Relaxed structures from a DFT study of interstitial H in amorphous In-W oxide (In:W = 14:1)

They can include metastable forms and reference structures, such as a clean host or a free molecule. Learned potentials proposed many of the starting structures, and made any amorphous part.

A periodic cell (HIn56O96W4, charge -1), relaxed in r2SCAN:
157
Lattice="12.6069 0 0 0 12.6069 0 0 0 12.6069" pbc="T T T"
In 2.091 11.442 0.039
O 4.468 3.774 0.118
In 6.605 3.068 0.217
O 1.144 9.487 0.265
O 12.092 4.714 0.441
O 8.274 1.75 0.452
In 1.54 5.313 0.473
O 5.385 1.29 0.625
In 10.901 12.591 0.8
O 11.128 2.119 0.944
O 1.721 3.168 0.95
O 9.375 4.359 0.904
In 10.631 6.125 1.005
O 8.869 8.255 1.028
O 8.995 11.648 1.016
In 7.069 12.571 1.026
O 6.648 6.52 1.126
O 2.571 0.547 1.202
O 5.871 10.824 1.303
In 4.815 5.564 1.371
O 0.035 11.645 1.369
In 3.643 2.241 1.462
O 12.083 7.581 1.508
In 2.784 8.51 1.45
O 2.936 6.383 1.645
In 6.675 8.615 1.707
O 2.797 10.618 1.936
O 6.245 4.038 2.038
In 12.432 9.679 2.102
In 12.514 3.209 2.232
In 8.011 5.292 2.341
In 9.299 2.254 2.371
O 4.734 8.553 2.554
O 0.969 5.03 2.672
In 1.49 12.306 2.838
O 10.477 0.402 2.933
O 9.829 6.277 2.9
O 7.69 0.645 2.995
In 4.55 10.827 3.021
O 1.357 8.463 3.135
In 9.03 11.437 3.076
O 7.754 9.562 3.247
O 10.524 9.904 3.162
O 0.768 1.62 3.4
O 3.747 3.073 3.363
In 0.105 6.812 3.515
In 9.414 8.15 3.583
O 10.863 3.075 3.738
O 8.15 3.606 3.693
O 4.707 5.642 3.669
In 2.692 5.04 3.888
O 7.334 6.714 3.919
O 0.348 10.772 3.978
O 3.218 0.022 4.052
In 5.837 3.801 4.109
In 4.387 7.675 4.49
In 11.535 1.227 4.579
O 3.671 9.736 4.732
O 5.77 11.541 4.689
O 11.367 7.979 4.815
In 2.61 1.92 4.865
O 12.388 5.323 4.949
In 7.336 0.672 5.046
O 2.472 6.91 5.026
In 1.646 9.512 5.075
In 11.197 10.174 5.181
O 8.736 11.406 5.232
O 5.889 2.2 5.345
In 7.127 10.007 5.301
In 9.409 3.516 5.506
O 9.463 1.366 5.63
O 2.469 3.905 5.613
O 6.041 8.211 5.593
O 8.638 8.378 5.603
O 9.073 5.827 5.813
W 7.47 6.673 5.769
In 3.859 11.683 5.887
O 11.491 12.15 5.867
O 0.642 1.776 5.993
O 6.265 5.251 6.001
In 11.213 6.274 6.274
O 1.843 11.244 6.335
In 0.555 3.923 6.435
H 8.063 3.563 6.586
O 3.548 1.175 6.709
O 0.879 8.634 6.878
O 11.055 3.912 6.952
O 6.998 0.38 7.096
In 9.713 12.451 7.098
In 0.542 12.594 7.093
In 2.183 7.016 7.169
O 4.259 7.115 7.181
O 10.529 10.109 7.198
In 5.509 1.881 7.419
O 0.541 5.824 7.545
O 7.237 9.987 7.488
O 4.335 10.471 7.488
O 7.256 7.222 7.599
In 8.93 8.754 7.731
In 5.102 5.339 7.799
O 10.543 7.328 7.833
In 5.497 8.737 7.989
O 11.395 0.876 8.286
O 6.971 3.136 8.34
O 4.161 3.543 8.344
In 12.04 8.988 8.381
In 2.643 2.037 8.518
O 0.95 3.29 8.502
In 6.719 11.683 8.703
In 11.344 2.99 8.832
O 1.752 0.11 8.87
O 4.946 0.409 9.023
O 8.702 5.118 9.143
O 8.801 12.17 9.085
In 3.477 11.235 9.223
O 2.728 6.354 9.365
O 12.101 10.768 9.539
In 0.763 5.446 9.628
O 5.902 5.082 9.705
O 9.81 8.85 9.67
O 5.587 10.257 9.687
W 7.593 3.92 9.829
In 10.225 6.552 9.776
O 12.43 7.504 9.847
O 2.66 9.167 9.778
O 4.982 7.717 9.866
In 12.347 0.202 10.076
O 11.352 4.78 10.075
O 9.244 2.813 10.299
In 10.12 10.843 10.273
O 3.299 2.181 10.625
O 12.101 2.306 10.745
In 3.943 4.31 10.675
W 3.288 7.747 10.696
O 6.668 2.299 10.773
O 8.284 7.254 10.806
In 8.472 0.901 10.967
In 4.961 0.891 11.108
O 1.823 4.396 11.131
O 10.441 0.059 11.311
O 8.353 10.22 11.308
O 3.789 11.621 11.328
In 6.364 6.66 11.375
O 6.736 12.274 11.422
O 0.99 0.253 11.642
O 7.361 4.656 11.586
In 1.408 2.292 11.701
O 4.325 6.176 11.742
O 1.776 7.106 11.748
O 10.532 7.119 11.798
In 12.427 8.274 11.814
In 5.587 10.328 11.753
In 10.697 3.462 11.935
W 8.994 8.638 11.863
O 10.726 9.597 12.057
O 6.733 8.64 12.213
O 3.881 8.793 12.167

A periodic cell (HIn56O96W4, charge -1), relaxed in HSE06:
157
Lattice="12.6069 0 0 0 12.6069 0 0 0 12.6069" pbc="T T T"
In 2.101 11.44 0.01
In 6.584 3.083 0.248
O 4.415 3.805 0.22
O 1.162 9.471 0.236
O 8.247 1.765 0.508
O 12.06 4.715 0.488
In 1.493 5.295 0.531
O 5.363 1.308 0.622
In 10.873 12.593 0.805
O 9.371 4.447 0.859
O 11.078 2.118 0.971
O 1.673 3.134 0.974
In 10.621 6.174 0.992
O 8.927 8.283 0.975
O 8.982 11.661 1.028
In 7.053 12.59 1.04
O 2.562 0.535 1.173
O 6.687 6.559 1.195
O 5.862 10.843 1.301
O 0.012 11.63 1.314
In 4.834 5.619 1.405
In 3.611 2.231 1.469
O 12.1 7.58 1.518
In 2.766 8.514 1.458
O 2.903 6.395 1.634
In 6.683 8.644 1.686
O 2.793 10.611 1.903
O 6.269 4.07 2.048
In 12.4 9.679 2.072
In 12.483 3.194 2.248
In 9.29 2.207 2.415
In 8.035 5.287 2.362
O 4.729 8.547 2.52
O 0.939 5.022 2.707
In 1.473 12.311 2.788
O 9.81 6.311 2.889
O 10.471 0.379 2.95
O 7.69 0.607 3.005
In 4.529 10.842 3.004
O 1.324 8.505 3.137
In 9.026 11.408 3.075
O 7.748 9.523 3.243
O 10.51 9.882 3.171
O 0.752 1.591 3.39
O 3.741 3.038 3.365
In 0.112 6.838 3.533
In 9.39 8.136 3.644
O 8.188 3.582 3.681
O 4.693 5.615 3.658
O 10.875 3.046 3.771
In 2.687 4.999 3.864
O 0.306 10.817 3.925
O 7.3 6.624 4.006
O 3.207 12.6 4.006
In 5.812 3.785 4.075
In 4.394 7.679 4.436
In 11.546 1.196 4.587
O 3.663 9.729 4.702
O 5.762 11.494 4.668
O 11.32 7.964 4.811
In 2.586 1.882 4.859
O 2.5 6.888 4.921
In 7.344 0.622 5.039
O 12.443 5.41 5.028
In 1.641 9.631 5.008
In 11.2 10.159 5.173
O 8.712 11.384 5.213
O 5.952 2.199 5.28
In 7.113 9.97 5.303
In 9.388 3.464 5.531
O 9.473 1.326 5.646
O 2.422 3.87 5.556
O 5.999 8.177 5.608
O 8.593 8.352 5.617
W 7.387 6.626 5.842
O 9 5.803 5.897
In 3.881 11.688 5.872
O 11.516 12.126 5.889
O 0.621 1.779 5.981
O 6.162 5.292 6.147
In 11.107 6.246 6.248
O 1.85 11.299 6.28
In 0.573 3.938 6.459
O 3.564 1.123 6.648
H 8.044 3.529 6.597
O 0.797 8.708 6.765
O 6.91 0.36 7.049
O 11.074 3.937 6.959
In 2.1 7.109 6.966
In 0.568 0.015 7.101
In 9.758 12.434 7.1
O 4.13 7.197 7.247
O 10.497 10.091 7.166
In 5.528 1.927 7.334
O 7.215 9.995 7.478
O 4.307 10.47 7.488
O 0.687 5.822 7.609
O 7.244 7.282 7.637
In 8.906 8.743 7.723
O 10.555 7.307 7.839
In 4.83 5.396 7.935
In 5.48 8.753 8.017
O 4.202 3.44 8.06
O 11.424 0.909 8.294
In 12.002 8.999 8.35
O 7.052 3.014 8.406
In 2.712 2.031 8.507
O 0.996 3.252 8.496
In 6.717 11.704 8.664
O 1.799 0.119 8.848
In 11.433 3.023 8.845
O 4.939 0.43 9.03
O 8.797 12.188 9.042
O 8.658 5.113 9.199
In 3.521 11.285 9.21
O 3.039 6.038 9.537
O 12.074 10.816 9.466
O 9.835 8.869 9.632
O 5.824 4.949 9.706
In 0.865 5.505 9.667
O 2.734 9.003 9.712
O 5.597 10.289 9.678
W 7.542 3.911 9.848
In 10.231 6.521 9.764
O 12.514 7.556 9.796
O 5.082 7.679 9.896
O 11.423 4.814 10.043
In 12.334 0.22 10.081
In 10.107 10.87 10.22
O 9.216 2.851 10.402
O 3.334 2.27 10.618
W 3.387 7.708 10.736
O 6.668 2.301 10.834
O 12.084 2.313 10.776
In 3.898 4.398 10.834
O 8.345 7.266 10.824
In 8.47 0.935 11.007
In 4.97 0.919 11.099
O 1.753 4.387 11.218
O 10.423 0.057 11.309
O 8.389 10.227 11.291
O 3.8 11.616 11.312
In 6.45 6.67 11.434
O 6.748 12.296 11.443
O 1.043 0.261 11.58
O 7.288 4.667 11.618
In 1.407 2.301 11.696
O 1.821 7.06 11.666
In 5.637 10.358 11.735
O 10.607 7.141 11.757
In 12.473 8.287 11.752
W 9.063 8.666 11.837
O 4.452 6.226 11.877
In 10.675 3.478 11.966
O 10.773 9.611 12.002
O 6.759 8.672 12.215
O 3.887 8.796 12.151

A periodic cell (HIn56O96W4, charge -1), relaxed in r2SCAN:
157
Lattice="12.6069 0 0 0 12.6069 0 0 0 12.6069" pbc="T T T"
In 6.629 3.095 0.184
O 4.471 3.79 0.192
O 1.164 9.455 0.239
O 8.282 1.747 0.403
O 11.991 4.785 0.549
O 5.404 1.302 0.595
In 1.435 5.335 0.552
In 10.869 12.567 0.728
O 11.136 2.085 0.908
O 8.852 8.482 0.949
O 2.507 0.633 0.995
O 1.721 3.212 1.031
O 8.986 11.611 0.969
In 7.087 12.586 0.964
O 9.412 4.297 1.107
In 10.529 6.247 1.191
O 6.704 6.573 1.198
O 5.907 10.825 1.262
O 0.025 11.638 1.283
In 4.83 5.632 1.377
In 3.67 2.231 1.459
In 2.773 8.548 1.47
O 2.861 6.407 1.641
O 12.144 7.571 1.572
In 6.689 8.673 1.638
O 2.847 10.688 1.834
O 6.3 4.052 2.023
In 12.362 9.72 2.087
In 12.518 3.167 2.185
In 9.296 2.225 2.34
In 8.019 5.294 2.394
O 4.733 8.574 2.502
In 1.55 12.312 2.699
O 0.85 5.028 2.816
O 10.445 0.361 2.908
O 7.684 0.606 2.946
In 4.58 10.866 2.982
In 8.991 11.37 3.027
O 1.349 8.679 3.129
O 10.469 9.846 3.126
O 0.846 1.58 3.315
O 7.754 9.445 3.279
O 3.768 3.041 3.359
In 9.437 7.929 3.52
O 4.697 5.636 3.597
In 0.307 6.935 3.628
O 10.972 2.958 3.705
O 8.157 3.523 3.742
In 2.699 4.961 3.838
O 3.294 0.031 3.921
H 10.948 4.838 3.899
O 0.245 10.95 3.932
In 5.803 3.832 4.069
O 7.307 6.358 4.128
O 10.259 5.381 4.319
In 4.39 7.716 4.428
In 11.671 1.096 4.459
O 5.823 11.501 4.648
O 2.491 6.929 4.715
O 11.315 7.962 4.724
O 3.663 9.796 4.676
In 2.6 1.885 4.85
In 7.287 0.654 4.987
In 1.625 9.776 5.026
In 11.104 10.184 5.136
O 8.745 11.383 5.194
O 5.987 2.291 5.337
In 7.161 9.906 5.281
In 9.515 3.541 5.39
O 0.272 5.751 5.409
O 2.5 3.88 5.598
O 8.612 8.053 5.61
O 5.963 8.166 5.645
O 9.237 1.508 5.718
In 3.933 11.748 5.841
O 0.615 1.773 5.893
O 11.413 12.181 5.894
W 7.29 6.459 5.979
In 10.998 6.202 6.132
O 5.873 5.3 6.199
O 1.86 11.445 6.242
O 8.65 5.339 6.34
O 3.607 1.168 6.628
In 0.65 3.895 6.57
In 1.859 6.95 6.714
O 0.762 8.731 6.695
O 11.076 3.954 6.91
O 6.859 0.348 7.022
In 0.492 0.064 7.121
O 10.447 10.034 7.113
In 9.654 12.541 7.067
O 3.914 7.215 7.19
In 5.541 1.981 7.381
O 7.229 9.959 7.428
O 4.305 10.492 7.432
O 7.15 7.247 7.712
In 8.888 8.658 7.687
O 10.565 7.239 7.783
O 0.87 5.629 7.872
In 5.4 8.721 7.889
In 4.619 5.446 8.002
O 7.18 3.121 8.217
O 11.323 0.957 8.265
O 4.197 3.425 8.316
In 11.975 8.999 8.287
O 0.943 2.942 8.458
In 2.752 1.901 8.579
In 6.657 11.667 8.611
O 1.773 0.023 8.855
In 11.397 3.061 8.879
O 4.859 0.447 9.001
O 8.733 12.221 9.002
O 8.737 5.175 9.186
In 3.459 11.208 9.184
O 12.042 10.869 9.323
O 3.116 5.988 9.617
O 9.854 8.847 9.572
O 5.547 10.253 9.617
W 7.578 3.969 9.748
O 5.915 5.018 9.664
O 2.706 9.023 9.72
In 10.287 6.572 9.794
O 12.411 7.592 9.816
O 5.055 7.693 9.841
In 0.878 5.633 9.889
In 12.285 0.262 10.035
O 11.431 4.827 10.129
In 10.086 10.877 10.108
O 9.277 2.874 10.309
O 3.294 2.187 10.711
O 6.678 2.331 10.703
W 3.408 7.705 10.711
O 12.098 2.318 10.805
In 3.876 4.321 10.827
O 8.355 7.278 10.803
In 8.465 0.96 10.883
In 4.964 0.899 11.082
O 10.395 0.046 11.239
O 8.338 10.244 11.16
O 1.74 4.324 11.271
O 3.805 11.582 11.288
In 6.467 6.629 11.389
O 6.733 12.295 11.369
O 0.951 0.186 11.56
O 7.411 4.662 11.597
O 1.745 7.016 11.595
In 5.643 10.357 11.678
In 1.404 2.207 11.809
In 12.427 8.278 11.811
W 9.036 8.714 11.795
O 4.469 6.212 11.877
O 10.567 7.133 11.871
O 10.757 9.659 11.938
In 10.696 3.516 11.955
O 6.719 8.65 12.144
O 3.868 8.762 12.158
In 2.087 11.406 12.539

A periodic cell (HIn56O96W4, charge -1), relaxed in HSE06:
157
Lattice="12.6069 0 0 0 12.6069 0 0 0 12.6069" pbc="T T T"
In 6.614 3.114 0.23
O 1.131 9.456 0.245
O 4.453 3.822 0.262
O 8.264 1.783 0.466
O 12.039 4.761 0.513
In 1.455 5.322 0.536
O 5.394 1.331 0.604
In 10.856 12.561 0.727
O 11.077 2.092 0.931
O 8.914 8.502 0.909
In 7.064 0.002 0.996
O 2.538 0.595 1.017
O 1.7 3.185 0.995
O 9.44 4.483 0.964
O 8.974 11.65 0.988
In 10.595 6.251 1.071
O 6.701 6.627 1.225
O 5.89 10.85 1.275
O 12.605 11.627 1.282
In 4.842 5.667 1.406
In 3.642 2.228 1.456
In 2.753 8.537 1.484
O 2.845 6.406 1.623
In 6.684 8.71 1.639
O 12.037 7.562 1.743
O 2.825 10.663 1.831
O 6.36 4.127 2.028
In 12.356 9.704 2.091
In 12.523 3.157 2.172
In 9.304 2.154 2.381
In 8.094 5.363 2.404
O 4.724 8.578 2.509
In 1.552 12.289 2.684
O 0.837 5.014 2.837
O 10.447 0.337 2.929
O 7.677 0.576 2.97
In 4.552 10.853 2.984
In 8.98 11.361 3.036
O 1.336 8.661 3.139
O 10.462 9.853 3.132
O 0.862 1.558 3.273
O 3.78 3.028 3.343
O 7.754 9.453 3.266
In 9.457 7.922 3.476
O 4.649 5.632 3.591
O 11.02 2.915 3.717
O 8.267 3.506 3.659
In 0.282 6.925 3.671
In 2.682 4.948 3.83
H 11.012 4.747 3.945
O 0.243 10.942 3.927
O 3.276 12.603 3.921
In 5.827 3.888 4.03
O 7.17 6.118 4.206
O 10.328 5.326 4.315
In 11.731 1.058 4.429
In 4.372 7.714 4.423
O 5.8 11.469 4.633
O 2.498 6.907 4.733
O 11.283 7.971 4.745
O 3.644 9.782 4.684
In 2.612 1.863 4.824
In 7.266 0.643 4.992
In 1.618 9.784 5.025
In 11.1 10.188 5.119
O 8.714 11.381 5.195
O 6.06 2.369 5.296
In 7.136 9.883 5.255
In 9.532 3.517 5.375
O 2.455 3.839 5.537
O 0.264 5.803 5.492
O 8.571 7.964 5.573
O 5.959 8.126 5.62
O 9.168 1.518 5.767
In 3.929 11.733 5.848
O 0.627 1.746 5.852
O 11.423 12.181 5.895
W 7.274 6.41 6.01
In 10.948 6.208 6.108
O 1.855 11.439 6.248
O 5.847 5.313 6.336
O 8.641 5.292 6.348
O 3.622 1.151 6.587
In 0.672 3.877 6.575
In 1.847 6.968 6.718
O 0.757 8.737 6.683
O 11.108 3.93 6.911
O 6.708 0.352 6.973
In 0.522 0.096 7.123
O 10.423 10.007 7.075
In 9.688 12.565 7.053
In 5.525 2.049 7.306
O 3.89 7.24 7.257
O 7.214 9.945 7.389
O 4.33 10.501 7.449
O 7.147 7.261 7.723
In 8.864 8.638 7.652
O 10.536 7.216 7.775
O 1.141 5.504 7.901
In 5.4 8.706 7.886
In 4.544 5.441 8.037
O 4.16 3.41 8.202
In 11.941 9.023 8.233
O 11.334 0.939 8.28
O 7.161 3.088 8.277
O 0.947 2.808 8.412
In 6.625 11.669 8.534
In 2.804 1.862 8.588
In 11.451 3.052 8.868
O 8.7 12.232 8.941
O 1.793 12.605 8.855
O 4.813 0.463 9.027
O 8.673 5.172 9.249
In 3.486 11.218 9.198
O 12.005 10.867 9.319
O 9.831 8.857 9.537
O 5.58 10.29 9.621
O 5.834 4.948 9.687
O 3.159 6.017 9.693
O 12.459 7.626 9.705
W 7.518 3.963 9.788
In 10.267 6.557 9.77
O 2.734 9.034 9.758
In 0.899 5.68 9.892
O 5.081 7.732 9.889
In 12.284 0.243 10.047
In 10.037 10.905 10.039
O 11.461 4.848 10.068
O 9.233 2.891 10.375
O 3.327 2.231 10.721
W 3.445 7.722 10.729
O 6.671 2.336 10.759
O 12.079 2.322 10.808
In 8.453 0.981 10.929
In 3.909 4.359 10.9
O 8.404 7.275 10.869
In 4.971 0.909 11.092
O 10.371 0.044 11.229
O 8.357 10.254 11.16
O 1.758 4.341 11.251
O 3.821 11.576 11.304
O 6.748 12.324 11.417
O 0.978 0.213 11.55
In 6.503 6.669 11.481
O 7.327 4.68 11.621
O 1.712 7.029 11.58
In 12.487 8.379 11.644
In 1.405 2.245 11.746
In 5.68 10.393 11.673
O 10.679 7.196 11.802
W 9.098 8.749 11.776
O 4.502 6.24 11.917
O 10.787 9.694 11.875
In 10.675 3.512 11.958
O 6.728 8.695 12.163
O 3.843 8.75 12.194
In 2.1 11.416 12.54
